GeSb2Te4 [R3m], Si substituting for Te (next to 6 Sb), 1 in 28; SOGGA11; calculated widest gap near the Fermi level: 0.235 eV; calculated gap between filled and empty levels: 0.000 eV
Hf5CuZn4 [P4/mmm, tetragonal]; LDA; density of states within about 0.2 eV of the Fermi level: 0.687 states/eV per atom
ZrTiTe3(0 1 0) surface [P21/m, monoclinic], slab thickness = 3.8 Å; r²SCAN (remark: doubtful: the gap is so narrow that the bands may be crossed or inverted); calculated band gap: 0.04 eV
W2B [I4/mcm], Al substituting for W, 1 in 16; AM05; density of states within about 0.4 eV of the Fermi level: 0.476 states/eV per atom
Hf2ZrTiN2 [Amm2], (010) surface, 11.2 Å film; r²SCAN; mean distance to the nearest neighbour: 2.157 Å; distance between the film's outermost nuclei: 10.31 Å; shortest distance between two atoms: 2.079 Å
In7GaSe8 [R3m, rhombohedral], 2D sheet, number of layers: 2; HISS; calculated band gap: 2.14 eV
Rb2HOBr [P21/m, monoclinic]; r2SCAN+D4; calculated smallest direct gap: 4.001 eV
HfWSi [Pnma, orthorhombic], Sn substituting for Si, 1/8 substitution; HSE06; density of states within about 0.4 eV of the Fermi level: 0.315 states/eV per atom
Hf2CoN2 [Fmmm, orthorhombic]; PET-OMat-S (machine-learned potential); volume: 11.7 Å³ per atom
Fe5AlSi4 [P4/mmm, tetragonal]; r²SCAN; volume: 10.4 Å³ per atom
WC-type hafnium monosulfide(11-20) surface [P-6m2, hexagonal], slab thickness = 11.7 Å; TASK; density of states within about 0.2 eV of the Fermi level: 0.350 states/eV per atom
RbZnI3 [C2/m]; r²SCAN; electron effective mass: 0.39 electron masses
Ti2TaNbC3 [R3m, rhombohedral], neutral vacancy on the Ta sublattice, simulation box of 28 atoms; PBEsol; density of states within about 0.4 eV of the Fermi level: 0.498 states/eV per atom
dimagnesium silicate (Mg2SiO4) [P-3m1, trigonal], Sn substituting for Si, 12.5% Sn substitution; HSE06; lattice constant a: 5.963 Å; lattice constant c: 4.834 Å; mean distance from the doped site to its 4 nearest neighbours: 1.943 Å; change in volume per atom: 1.806 %
RuPt2Ni2Al5 [P4mm, tetragonal]; r²SCAN; density of states within about 0.4 eV of the Fermi level: 0.370 states/eV per atom
Nb6WIr [Amm2, orthorhombic], neutral H at an interstitial site, simulation box of 32 atoms; r²SCAN; largest shift of a host atom: 0.061 Å
alpha-NbPd3; SCAN; density of states within about 0.4 eV of the Fermi level: 0.455 states/eV per atom
BaSrSe2O8 [R-3]; HSE06; calculated widest gap near the Fermi level: 6.148 eV; calculated gap between filled and empty levels: 6.148 eV
ScTi5N6 [C2/m], C substituting for N (site 2 of 2), 1 in 24; PBEsol; substitution energy: 1.95 eV
NbSiSe [P4/nmm], sheet, 3 layers; LDA; work function: 4.81 eV
InAu3Sn [Pmmn, orthorhombic]; BLYP (remark: doubtful: it includes the strain energy of another functional's geometry); formation energy: 0.01 eV per atom
YB [R-3m, rhombohedral]; vdW-DF2; density of states within about 0.4 eV of the Fermi level: 0.764 states/eV per atom
Hf3TiC4 [C2/m], Zr substituting for Ti, 1 in 6; PBEsol; substitution energy: -0.07 eV
SrCu3(11-20) surface [R-3m, rhombohedral], slab thickness = 6.2 Å; PBEsol; calculated band gap: 0.00 eV
Yb4H4Br3Cl [I4mm]; r²SCAN; elastic Debye temperature: 198.1 K
BaMoF6, (11-20) thin film, ~11 Å thick, indexed on the ordered crystal's axes; HSE06; electron affinity: 5.89 eV
CaLaPt4 [F-43m, cubic]; PBEsol; density of states within about 0.4 eV of the Fermi level: 0.582 states/eV per atom
Ga5Al3As8 [R3m, rhombohedral], Pb substituting for Al (site 2 of 3), 1/9 substitution; HSE06 (remark: doubtful); calculated widest gap near the Fermi level: 0.709 eV; net spin moment of the cell: 1 μB
RuRh5Pd2 [I4/mmm, tetragonal], neutral antisite Rh on the Pd sublattice, 32-atom supercell, referenced to the pure elements; rev-vdW-DF2 (remark: doubtful: it includes the strain energy of another functional's geometry); formation energy: -0.07 eV
CdHgMg4S4Se2 [Pm, monoclinic]; r²SCAN; volume: 24.7 Å³ per atom
Sr10Bi4O3 [I4/mmm, tetragonal], neutral antisite Bi on the Sr sublattice (site 2 of 4), simulation box of 34 atoms; HSE12s (remark: doubtful); density of states within about 0.4 eV of the Fermi level: 0.243 states/eV per atom
TiNb2Al9 [Fmmm, orthorhombic]; r²SCAN; lattice constant a: 5.417 Å; lattice constant b: 8.584 Å; lattice constant c: 16.24 Å